First-principles data

Within PET-MAD-S 1.6 (machine-learned potential), ordered Ge1.5Si1.5N4 [R3] (+3% strain applied along the [0001] axis) is found to have a mean atomic volume of 10.5 Å^3/atom.

MnPtCoAl intermetallic [F-43m] was studied in r2SCAN, where its heat of formation equals -0.73 eV/atom.

Within PBEsol, PdAuSn6 intermetallic [R-3] (remark: without LO-TO splitting) is found to have a highest-frequency Γ mode without LO–TO splitting of 188 cm^-1.

ordered Mg0.25Hg0.75Se0.5Te0.5 [Cmm2] was studied in PET-MAD-S 1.6+D3(BJ) (machine-learned potential), where its mean atomic volume equals 31.3 Å^3/atom.

the cesium niobium oxide Cs3NbO4 [I-42m] was studied in PBEsol, where its stiffness matrix element C13 equals 25.20 GPa, its stiffness matrix element C33 equals 36.53 GPa, its stiffness matrix element C44 equals 8.21 GPa, its ν_VRH equals 0.386, its polycrystalline longitudinal elastic wave velocity v_l equals 2.988 km s⁻¹ and its speed of sound (shear waves, polycrystal) equals 1.287 km s⁻¹.

Ag2HgSbTe4 [I-42m] was studied in PBEsol, where its mean atomic volume equals 33.6 Å^3/atom.

Within HISS, TaPt2Al5 intermetallic [I4/mmm] is found to have a calculated band-gap energy of 0.00 eV.

Within r2SCAN, the barium strontium silver arsenide BaSrAgAs [F-43m] is found to have a mean atomic volume of 30.3 Å^3/atom.